First-principles data

DFT (LDA) run on Ag2MnInO4 (C2/m, no. 12) finished: density of states within about 0.4 eV of the Fermi level = 0.173 states/eV per atom, largest spin moment on one atom = 3.352 μB
DFT-r2SCAN run on Si5GeS12 (C2, no. 5) finished: mean distance from Si to its 4 nearest neighbours = 2.140 Å
HSE12s run on AuPt (P-6m2) finished: theoretical band gap = 0.00 eV; vs observed: Au0.5Pt0.5 (alloy): band gap 0 eV (metallic, no gap)
optB88-vdW run on Ag2ZnSiSTe3 (Cm, no. 8) finished: formation energy = -0.17 eV/atom